DFT results

Compound & System & Method & Remark & Intrinsic activation barrier (referenced to the adsorbed reactants) [eV] & Relative TS energy (separated reactants = 0) [eV] & Backward activation energy E$_{a}$,b (adsorbed products as reference) [eV] & Overall activation barrier including desorption (largest uphill energy difference from any state to a later one) [eV] \\
\hline
amorphous SiO$_{2}$ carrying 2.1 O-bound trimethylsilyl groups and 2.1 OH on each square nanometer & etch step (*O)3Si(OSi(CH3)3) + H2O(g) → (*O)3Si(OH) + Si(CH3)3(OH)(g) (H2O replacing OSi(CH3)3), at the Si that starts bonded to O at 1.59, O at 1.61, O at 1.65 and O at 1.65 Å, whose 1.59 Å bond breaks, 1.45 nm² cell & rev-vdW-DF2//r²SCAN+rVV10 & r2SCAN+rVV10 missed its lab check on barriers; one patch of a glass that a learned potential made; one site of one small amorphous model & 1.17 & 0.82 & 1.04 & 1.17 \\